DFT results

SrCu2Ga (R-3m)
functional: DFT-r2SCAN
remark: not checked against measurements
ρλ along the a axis at constant λ: 8.95 ×10⁻¹⁶ Ω m²
ρ₀λ product along c (constant mean free path approximation): 48.4 ×10⁻¹⁶ Ω m²
directionally averaged resistivity–mean free path product, constant-λ approximation: 12.3 ×10⁻¹⁶ Ω m²

non-crystalline InGaZnO4, O atom (bonded to 1 In and 3 Zn; 3.28 Å from the defect) at an O vacancy (charge 0; the missing O was bonded to 1 In and 3 Zn; nearest metals In at 1.6 Å, Zn at 1.8 Å, Zn at 2.2 Å, Zn at 2.6 Å and In at 3.2 Å)
functional: DFT-r2SCAN
remark: not checked against measurements; a learned potential made the glass; with the core hole its sign may differ
initial-state O 1s core-level binding energy shift relative to the O average in the defect-free film: 0.22 eV
O 1s binding energy shift in the initial-state approximation, relative to the same atom without the defect: 0.18 eV

isolated neutral Na–Xe atom pair, lowest electronic state found, spin-unrestricted
functional: scalar-relativistic r²SCAN
2M_S at R = 3.5 Å: 1
2M_S at R = 3.75 Å: 1

isolated neutral Mg–Ar atom pair, lowest electronic state found, relative to the separate atoms
functional: scalar-relativistic MP2
remark: not checked against measurements
energy relative to the separated atoms at R = 1.5 Å: 11.02 eV
energy relative to the separated atoms at R = 1.6 Å: 7.658 eV
energy relative to the separated atoms at R = 1.8 Å: 3.891 eV
energy relative to the separated atoms at R = 2 Å: 2.152 eV
energy relative to the separated atoms at R = 2.2 Å: 1.290 eV
energy relative to the separated atoms at R = 2.4 Å: 0.813 eV

amorphous HfO2 surface with an OH density of 6.7 nm⁻², reaction O-H* + Ti(OiPr)4 → O-Ti(OiPr)3* + iPrOH (first ligand exchange), 1.19 nm² cell
functional: rev-vdW-DF2//r²SCAN+rVV10
remark: not checked against measurements; one patch of a glass that a learned potential made
adsorption energy before reaction (negative if bound): -2.10 eV
reaction energy with both reactants and products at infinite separation: -0.88 eV
overall reaction energy at the best site found, separated reactants to separated products: -1.35 eV
product-complex energy relative to the separated reactants (products adsorbed, not yet desorbed): -1.92 eV
desorption energy of the volatile product: 1.04 eV

elementary step Al(N(CH3)2)3F* → Al(N(CH3)2)2F* + N(CH3)2* over the Al–Ir-terminated (110) surface of IrAl
functional: RPBE//rev-vdW-DF2
forward activation barrier from the adsorbed reactant: 0.26 eV

amorphous Si3N4 with 4.3 NH2 and 4.3 NH per nm², reaction N-H* + HfCp(OMe)3 → N-Hf(C5H5)(OMe)2* + MeOH (HfCp(OMe)3 = (cyclopentadienyl)trimethoxohafnium) at a full inhibitor layer of acetylacetone (enol) (bound by Hacac + NH2* → C5H7O2* + NH3; 3.4 per nm²), 1.16 nm² cell
functional: optB88-vdW//r²SCAN+rVV10
remark: not checked against measurements; from a constrained structure, not a true saddle; its edge-sharing tetrahedra may be unusually reactive; one patch of a glass that a learned potential made; the slab has a lower form
ETS relative to the separated reactants: 3.58 eV
activation barrier from the adsorbed state: 4.68 eV
TS energy on the inhibited surface relative to that on the uninhibited surface, each at its best site: 4.21 eV

HZO (Pc), V_Zr defect, polar orthorhombic phase, Hf and Zr in alternate (001) planes, charge -1, spin 1/2, about C1 symmetry, nucleus: Hf with 7 O at 2.06 to 2.38 Å, 3.23 Å from the atom with the most spin
functional: PBEsol on HSE06 geometries
remark: the state is in doubt; the isotropic part lacks core polarization
A_iso(¹⁷⁷Hf): -6.00 MHz
¹⁷⁷Hf anisotropic hyperfine parameter b (A∥ = a + 2b): -0.09 MHz

rutile (001) TiO2/SnO2 SL, 7 and 1 cation planes in turn, stress-free, space group Pmna, the ideal rutile cell's axes a ≤ b
functional: DFT-PBEsol
remark: not checked against measurements
a: 4.621 Å
unit cell parameter b: 4.621 Å
c lattice parameter: 2.976 Å
V/Z: 31.77 Å³
largest deviation of α, β or γ from 90°: 0.3 °

rutile titanium dioxide, W_Ti defect, charge +1, spin 1/2, about D2h symmetry, nucleus: Ti with 6 O at 1.93 to 1.99 Å, 2.98 Å from the atom with the most spin, mean of 2 alike
functional: PBEsol on HSE06 geometries
remark: hardly checked against measurements for such a metal
isotropic HFCC of titanium-47: -4.40 MHz
anisotropic HFCC b(⁴⁷Ti) in A∥ = A_iso + 2b: -1.09 MHz

gaseous AlMe(NHtBu), name: (tert-butylamido)(methyl)aluminium
functional: r²SCAN-D4//ωB97X-D3(BJ)
remark: not checked against measurements
IP_vert: 7.09 eV
adiabatic ionization potential: 5.93 eV
vertical EA: 0.48 eV
adiabatic EA: 0.82 eV
vertical electron detachment energy of the anion: 1.07 eV

H/Ge(110) at a coverage of one H on every top-layer Ge atom, etch step (*Ge)(*GeH)2GeH + H2O(g) + H2O(g) → (*Ge)(*GeH)2Ge(OH) + H2(g) + H2O(g) (H2O replacing H, with a second H2O as the proton's relay), 1.36 nm² cell
functional: HSE06-D3(BJ)//r²SCAN+rVV10
remark: not checked against measurements
ΔE_ads of the co-adsorbed reactant pair (negative if favorable): -0.50 eV
E_rxn (non-interacting products minus non-interacting reactants): 0.09 eV
adsorbed product complex energy with respect to the isolated reactants: -0.32 eV
ΔE_des for removal of both gas-phase products: 0.41 eV

Al0.83Sc0.17N:Y (2.08 cat%), layered hexagonal structure with the layers fixed flat, stress-free, one quasi-random Al39Sc8YN48 cell
functional: DFT-r2SCAN
remark: not checked against measurements
energy relative to the wurtzite phase: 157.2 meV per formula unit

a free-standing (011) film of 8 cation layers cut from monoclinic (P21/c) ZrO2, at -3% biaxial strain, bare
functional: HSE06 on r²SCAN+rVV10 geometries
remark: this method missed its lab check; the k-mesh can miss a band edge
ionization energy from the bulk VBM averaged over both surfaces: 8.25 eV

trigonal yttrium oxyfluoride, Mo_i defect
functional: DFT-HSE06
remark: a lower state may be missing; less sure for a partly filled d or f shell; the host's gap may be too narrow; this method missed its lab check
(+/0) donor level above the valence band: 5.50 eV
(+/0) donor level below the conduction band: 1.13 eV

Cl-covered Si(001)-2×1, reaction P(SiH3)3(g) + Cl* → P(SiH3)2* + SiH3Cl(g) (exchange with a surface group; the two bonds swap partners) at a surface Ge atom next to Ge, 2.36 nm² cell
functional: ωB97M-V//r²SCAN+rVV10 with a CCSD(T) cluster correction
remark: not checked against measurements; includes a rearrangement after desorption
overall energy barrier including desorption (largest rise from any state to a later one): 0.87 eV

polar orthorhombic (Pca21) HfO2 with Al on 12.5% of the cation sites and compensating vacancies on 3.12% of the O sites, stress-free, one quasi-random Hf28Al4O62 cell, single domain, axis 1 the long one and 3 along the polarization as counted from fluorite
functional: DFT (LDA)
remark: not checked against measurements; a more distorted form of the stress-free polar phase is lower; uncertain, as one strain is very soft
piezoelectric coefficient d33: -4.5 pm/V
piezoelectric coefficient d31: -3.7 pm/V
piezoelectric coefficient d32: -1.6 pm/V
piezoelectric coefficient d15: -1.5 pm/V
piezoelectric coefficient d24: 6.6 pm/V

densified amorphous SiO2, one H2O molecule, at one cell's lowest site, centred 2.65 Å from the nearest atom of the undisturbed glass, closest contact H to O 1.98 Å, at rest
functional: r²SCAN+rVV10
remark: the glass is a bond-switching model
overall charge on the molecule by Bader partitioning: -0.01 e
maximum bond length in the molecule: 0.971 Å
maximum host-atom displacement: 0.16 Å
host strain energy: 0.14 eV

D022 vanadium trialuminide, D022 structure
functional: RPBE + Boltzmann transport
remark: the same calculation in r2SCAN missed its lab check
λa at 295 K, electron mean free path from (ρλ)_a/ρph,a: 21.8 nm
c-axis electron mean free path at 295 K, ρλ/ρph: 19.7 nm
current-weighted electron mean free path along the a axis at 295 K: 31.2 nm
current-weighted electron mean free path along the c axis at 295 K: 32.0 nm

Si substituting for Ni at the coincidence interface of Pnma NiSi(010) with two sheets of graphene, substituting for Ni 1.2 Å from the interface plane, one antisite atom per 1.13 nm², matched at 4:21 surface cells, rotated by 12.6°, graphene strained by 2.4% and 1%
functional: r²SCAN+rVV10
remark: not checked against measurements; an idealized interface, with no sites tried inside the graphene
E_seg vs. substitutional solute in bulk NiSi (E_seg < 0: segregation favored): -1.78 eV

isolated neutral Mg–Tc atom pair, lowest electronic state found, relative to the separate atoms
functional: scalar-relativistic ωB97M-V
remark: not checked against measurements
energy relative to the separated atoms at R = 0.2 Å: 9577.7 eV
energy relative to the separated atoms at R = 0.25 Å: 5886.1 eV
energy relative to the separated atoms at R = 0.3 Å: 3835.8 eV
energy relative to the separated atoms at R = 0.35 Å: 2639.6 eV
energy relative to the separated atoms at R = 0.4 Å: 1897.3 eV
energy relative to the separated atoms at R = 0.45 Å: 1390.7 eV

AlN (wurtzite), In content 16.7% of all cation sites, In in alternate (0001) layers only, stress-free, Al40In8N48 cell, lowest unconstrained path found for polarization reversal in 48 formula units
functional: r²SCAN+rVV10
remark: not checked against measurements
ferroelectric switching barrier: 96.3 meV per formula unit

the gas-phase reaction Hf(CH2Ph)(NMe2)3 → Hf(NMe2)3 + CH2Ph
functional: PBE0-D3(BJ)
remark: not checked against measurements
ΔH_diss(298 K) of the bond: 288.5 kJ mol⁻¹
reaction entropy ΔSr (298 K, 1 bar): 193 J/(mol K)

halite-structured Al0.67Sc0.33N with a cation-site Be occupancy of 18.8% and compensating nitrogen vacancies making up 6.25% of the N sublattice, stress-free, one quasi-random Al23Sc16Be9N45 cell
functional: r²SCAN+rVV10
effective CN of N: 4.5
average bond distance of N to its bonded neighbors: 1.982 Å